Computed values

ZnO, pair made of N at the O position and N at the O position (NO–NO), charge -1, spin 1/2, about Cs symmetry, nucleus: O with 4 Zn at 1.97 to 2.00 Å, 3.25 Å from the atom with the most spin, mean of 2 alike
functional: HSE06 hybrid DFT
Fermi contact hyperfine coupling a_iso of ¹⁷O: -3.64 MHz
¹⁷O anisotropic hfi parameter (A∥ − a)/2: -2.61 MHz
¹⁷O quadrupole coupling constant: 0.18 MHz
η: 0.74
atomic spin population (Voronoi partitioning): 0.014 electrons
s-projected spin magnetization within the atom's PAW sphere: 0.001 electrons

quartz (SiO2) (P3_221), pair made of Al at the Si position and a vacancy on the O sublattice (AlSi–VO), charge 0, spin 1/2, about C1 symmetry, nucleus: O with 2 Si at 1.60 to 1.62 Å, 1.6 Å from the atom with the most spin, the lower in isotropic coupling's size of 2 such
functional: r2SCAN on HSE06 geometries
remark: this charge is never the stable one; in a test radical the isotropic part was over 25% off the all-electron value
Fermi contact hyperfine coupling a_iso of ¹⁷O: -40.6 MHz
¹⁷O anisotropic hfi parameter (A∥ − a)/2: -12.4 MHz

corundum (Al2O3), C interstitial (C(i)), charge +3, spin 1/2, about C1 symmetry, nucleus: O with 1 C at 1.36 Å and 3 Al at 1.91 to 2.17 Å, 1.36 Å from the atom with the most spin
functional: PBEsol on HSE06 geometries
remark: a lower, rearranged state exists
Fermi contact hyperfine coupling a_iso of ¹⁷O: -31.1 MHz
¹⁷O anisotropic hfi parameter (A∥ − a)/2: -14.4 MHz
¹⁷O quadrupole coupling constant: -7.03 MHz
atomic spin population (Voronoi partitioning): 0.078 electrons

InGaZnO4 (P2/m), Hf on In's site next to interstitial O, Ga and Zn ordered in rows, charge +2, spin 1/2, on the In site with 6 O at a mean 2.19 Å, about Cs symmetry, nucleus: O with 1 O at 1.32 Å, 1 Ga at 2.22 Å and 1 Hf at 2.30 Å, part of the defect and with the most spin
functional: PBEsol on HSE06 geometries
Fermi contact hyperfine coupling a_iso of ¹⁷O: -18.2 MHz
¹⁷O anisotropic hfi parameter (A∥ − a)/2: -71.9 MHz
atomic spin population (Voronoi partitioning): 0.425 electrons

monoclinic HfO2 (P21/c), Ni on Hf's site, charge +1, spin 1/2, about C1 symmetry, nucleus: O with 1 Ni at 1.95 Å and 2 Hf at 2.37 to 2.40 Å, with the most spin
functional: PBEsol on HSE06 geometries
remark: a lower, rearranged state exists; the ground state is unsure
Fermi contact hyperfine coupling a_iso of ¹⁷O: -25.5 MHz
¹⁷O anisotropic hfi parameter (A∥ − a)/2: -85.8 MHz
¹⁷O quadrupole coupling constant: -5.99 MHz
atomic spin population (Voronoi partitioning): 0.611 electrons

monoclinic ZrO2, C interstitial (C(i)), charge +1, spin 1/2, about C1 symmetry, nucleus: O with 1 C at 1.40 Å and 3 Zr at 2.19 to 2.41 Å, 1.4 Å from the atom with the most spin
functional: DD-PBE0 on HSE06 geometries
remark: this charge is never the stable one
Fermi contact hyperfine coupling a_iso of ¹⁷O: -16.0 MHz
¹⁷O anisotropic hfi parameter (A∥ − a)/2: -15.4 MHz
¹⁷O quadrupole coupling constant: -6.86 MHz
atomic spin population (Voronoi partitioning): 0.093 electrons

HfSiO4 (I4_1/amd), oxygen–silicon divacancy (VO–VSi), charge -1, spin 1/2, about C1 symmetry, nucleus: O with 1 Si at 1.62 Å and 2 Hf at 2.25 to 2.27 Å, 2.22 Å from the atom with the most spin
functional: HSE06 hybrid DFT
remark: this charge is never the stable one
Fermi contact hyperfine coupling a_iso of ¹⁷O: -78.7 MHz
¹⁷O anisotropic hfi parameter (A∥ − a)/2: -13.8 MHz
¹⁷O quadrupole coupling constant: -3.95 MHz
η: 0.88
atomic spin population (Voronoi partitioning): 0.083 electrons
s-projected spin magnetization within the atom's PAW sphere: 0.010 electrons

HfZrO4 (Pc), pair made of Al at the Hf position and a vacancy on the O sublattice (AlHf–VO), polar orthorhombic phase, Hf and Zr in alternate (001) planes, charge +2, spin 1/2, on the O site with 2 Hf and 2 Zr at a mean 2.19 Å, about C1 symmetry, nucleus: O with 1 Al at 1.96 Å, 1 Hf at 2.05 Å and 1 Zr at 2.19 Å, 2.39 Å from the atom with the most spin
functional: DD-PBE0 on HSE06 geometries
Fermi contact hyperfine coupling a_iso of ¹⁷O: -35.3 MHz
¹⁷O anisotropic hfi parameter (A∥ − a)/2: -31.1 MHz
¹⁷O quadrupole coupling constant: -2.22 MHz
atomic spin population (Voronoi partitioning): 0.187 electrons

bixbyite In2O3 (Ia-3), N at the O position (NO), charge 0, spin 1/2, about C1 symmetry, nucleus: O with 4 In at 2.17 to 2.21 Å, 2.84 Å from the atom with the most spin
functional: r2SCAN on HSE06 geometries
remark: in a test radical the isotropic part was over 25% off the all-electron value
Fermi contact hyperfine coupling a_iso of ¹⁷O: -11.9 MHz
¹⁷O anisotropic hfi parameter (A∥ − a)/2: -7.65 MHz

tetragonal SrTiO3 (I4/mcm), Al on Ti's site, charge +1, spin 1, about C1 symmetry, nucleus: O with 1 Al at 1.94 Å, 1 Ti at 2.15 Å and 3 Sr at 2.75 to 2.82 Å, with the most spin, mean of 2 alike
functional: r2SCAN on HSE06 geometries
remark: some of the distortion may be the host's own; in a test radical the isotropic part was over 25% off the all-electron value
Fermi contact hyperfine coupling a_iso of ¹⁷O: -32.4 MHz
¹⁷O anisotropic hfi parameter (A∥ − a)/2: -43.1 MHz

sinoite (Si2N2O), pair made of Al at the Si position and a vacancy on the N sublattice (AlSi–VN), charge +1, spin 1/2, about C1 symmetry, nucleus: O with 2 Si at 1.59 to 1.66 Å, 1.59 Å from the atom with the most spin
functional: DD-PBE0 on HSE06 geometries
remark: this charge is never the stable one; not fully relaxed
Fermi contact hyperfine coupling a_iso of ¹⁷O: -27.2 MHz
¹⁷O anisotropic hfi parameter (A∥ − a)/2: -7.03 MHz
¹⁷O quadrupole coupling constant: -5.69 MHz
atomic spin population (Voronoi partitioning): 0.043 electrons

rutile TiO2 (P42/mnm), Mg on Ti's site, charge -1, spin 1/2, about Cs symmetry, nucleus: O with 3 Ti at 1.94 to 1.98 Å, 2.69 Å from the atom with the most spin, mean of 2 alike
functional: HSE06 hybrid DFT
remark: this charge is never the stable one
Fermi contact hyperfine coupling a_iso of ¹⁷O: -3.67 MHz
¹⁷O anisotropic hfi parameter (A∥ − a)/2: -3.83 MHz
¹⁷O quadrupole coupling constant: 1.81 MHz
η: 0.66
atomic spin population (Voronoi partitioning): 0.020 electrons
s-projected spin magnetization within the atom's PAW sphere: 0.001 electrons

monoclinic Ga2O3, Mn at the Ga position (MnGa), charge 0, spin 2, on the Ga site with 6 O at a mean 2.00 Å, about C1 symmetry, nucleus: O with 3 Ga at 1.84 to 2.03 Å and 1 Mn at 2.21 Å, 2.21 Å from the atom with the most spin
functional: HSE06 hybrid DFT
Fermi contact hyperfine coupling a_iso of ¹⁷O: -12.0 MHz
¹⁷O anisotropic hfi parameter (A∥ − a)/2: -2.42 MHz
atomic spin population (Voronoi partitioning): 0.057 electrons
s-projected spin magnetization within the atom's PAW sphere: 0.005 electrons
p-projected spin magnetization within the atom's PAW sphere: 0.037 electrons